Simulation summary

- CuZrF6 in P2/c: PBEsol+DMFT largest local d moment surviving at long times in the paramagnet 0.970 μB, largest instantaneous d-shell magnetic moment 0.987 μB
- La3Ru2Ge3 in C2/m: PBEsol+DMFT largest local d moment surviving at long times in the paramagnet 0.064 μB, largest instantaneous d-shell magnetic moment 1.474 μB, m*/m_band 1.056
- Mn2In3 in P4/m: PBEsol+DMFT (remark: not the ground state) largest local d moment surviving at long times in the paramagnet 3.640 μB, largest instantaneous d-shell magnetic moment 3.755 μB
- Hf4Fe3Co in Pmmm: PBEsol+DMFT largest local d moment surviving at long times in the paramagnet 0.437 μB, largest instantaneous d-shell magnetic moment 1.654 μB, m*/m_band 1.527
- NiFe6Ge6 in Immm: PBEsol+DMFT largest local d moment surviving at long times in the paramagnet 1.409 μB, largest instantaneous d-shell magnetic moment 2.107 μB, m*/m_band 3.488
- Co2Ni9As in P4/mmm, (001) biaxial strain, ε∥ = -2.4%, ε⊥ = 0: PBEsol+DMFT largest local d moment surviving at long times in the paramagnet 1.242 μB, largest instantaneous d-shell magnetic moment 1.730 μB, m*/m_band 2.441
- IrCo2AgAl4 in R-3m, fixed IrCo2NiAl4 cell: PBEsol+DMFT largest local d moment surviving at long times in the paramagnet 0.297 μB, largest instantaneous d-shell magnetic moment 1.328 μB, m*/m_band 1.420
- NiCo2Ir2ZnGa2 in P4mm: PBEsol+DMFT largest local d moment surviving at long times in the paramagnet 0.535 μB, largest instantaneous d-shell magnetic moment 1.468 μB, m*/m_band 1.805
- Ta2VW3 in P4/mmm: PBEsol+DMFT largest local d moment surviving at long times in the paramagnet 0.141 μB, largest instantaneous d-shell magnetic moment 1.782 μB, m*/m_band 1.048
- Rh5Au in P4/mmm, on the lattice of Rh5Ni: PBEsol+DMFT largest local d moment surviving at long times in the paramagnet 0.142 μB, largest instantaneous d-shell magnetic moment 1.310 μB, m*/m_band 1.202
- LiMgLa2Ru2Si4 in C222, +3% (001) biaxial strain: PBEsol+DMFT largest local d moment surviving at long times in the paramagnet 0.188 μB, largest instantaneous d-shell magnetic moment 1.487 μB, m*/m_band 1.111
- Ta7Co6 in R-3m, -1% biaxial strain in the (0001) plane: PBEsol+DMFT largest local d moment surviving at long times in the paramagnet 0.165 μB, largest instantaneous d-shell magnetic moment 1.462 μB, m*/m_band 1.192
- 211 MAX phase Nb2AlC, +3.6% [11-20] uniaxial strain, lateral dimensions fixed: PBEsol+DMFT largest local d moment surviving at long times in the paramagnet 0.065 μB, largest instantaneous d-shell magnetic moment 1.698 μB, m*/m_band 1.083
- Cr6FePt5 in Immm: PBEsol+DMFT largest local d moment surviving at long times in the paramagnet 1.142 μB, largest instantaneous d-shell magnetic moment 2.378 μB, m*/m_band 2.036
- CoPt4 in I4/mmm, +0.8% (001) biaxial strain: PBEsol+DMFT largest local d moment surviving at long times in the paramagnet 1.340 μB, largest instantaneous d-shell magnetic moment 1.800 μB, m*/m_band 2.076
- PdSiP2 in Ima2: PBEsol+DMFT largest local d moment surviving at long times in the paramagnet 0.032 μB, largest instantaneous d-shell magnetic moment 0.827 μB, m*/m_band 1.026
- BaYPdNiO5 in P4mm, under an applied pressure of 7.5 GPa: PBEsol+DMFT largest local d moment surviving at long times in the paramagnet 0.822 μB, largest instantaneous d-shell magnetic moment 1.477 μB, m*/m_band 3.095
- RhNiSi3Ge in Pm: PBEsol+DMFT largest local d moment surviving at long times in the paramagnet 0.016 μB, largest instantaneous d-shell magnetic moment 1.125 μB, m*/m_band 1.037
- CaNiO2 in P4/mmm, at 4 GPa: PBEsol+DMFT largest local d moment surviving at long times in the paramagnet 1.642 μB, largest instantaneous d-shell magnetic moment 1.764 μB
- CrSe in P63/mmc: PBEsol+DMFT largest local d moment surviving at long times in the paramagnet 3.779 μB, largest instantaneous d-shell magnetic moment 3.947 μB
- Sc2MnNi3 in Cmmm: PBEsol+DMFT largest local d moment surviving at long times in the paramagnet 3.427 μB, largest instantaneous d-shell magnetic moment 3.595 μB
- LuCuCoP2 in I-4m2, on the lattice of LaCuCoP2: PBEsol+DMFT largest local d moment surviving at long times in the paramagnet 0.183 μB, largest instantaneous d-shell magnetic moment 1.370 μB, m*/m_band 1.255
- HfTiVS6 in P3m1, fixed HfTiVSe6 cell: PBEsol+DMFT largest local d moment surviving at long times in the paramagnet 0.997 μB, largest instantaneous d-shell magnetic moment 1.901 μB, m*/m_band 1.960
- Pb2CuO2ClBr in I4mm: PBEsol+DMFT largest local d moment surviving at long times in the paramagnet 0.827 μB, largest instantaneous d-shell magnetic moment 0.930 μB
- NbSnPtSe6 in R3, under an applied pressure of 1 GPa: PBEsol+DMFT largest local d moment surviving at long times in the paramagnet 0.274 μB, largest instantaneous d-shell magnetic moment 1.708 μB, m*/m_band 1.137
- K2NbCl2Br4 in C2/m, at 0.5 GPa: PBEsol+DMFT largest local d moment surviving at long times in the paramagnet 0.924 μB, largest instantaneous d-shell magnetic moment 1.645 μB
- VAu4 in C2/m: PBEsol+DMFT largest local d moment surviving at long times in the paramagnet 2.624 μB, largest instantaneous d-shell magnetic moment 3.000 μB
- MnFe2Al4 in R-3m, under an applied pressure of 10 GPa: PBEsol+DMFT largest local d moment surviving at long times in the paramagnet 2.819 μB, largest instantaneous d-shell magnetic moment 3.099 μB
- Co5Pb in Cmmm: PBEsol+DMFT largest local d moment surviving at long times in the paramagnet 0.770 μB, largest instantaneous d-shell magnetic moment 1.588 μB, m*/m_band 2.265
- Fe2AgSe2 in I4/mmm: PBEsol+DMFT largest local d moment surviving at long times in the paramagnet 1.931 μB, largest instantaneous d-shell magnetic moment 2.410 μB
- TiRuFeAl in F-43m: PBEsol+DMFT largest local d moment surviving at long times in the paramagnet 0.625 μB, largest instantaneous d-shell magnetic moment 1.810 μB, m*/m_band 1.499
- VHfTaS6 in R3, fixed VHfTaSe6 cell: PBEsol+DMFT largest local d moment surviving at long times in the paramagnet 1.935 μB, largest instantaneous d-shell magnetic moment 2.337 μB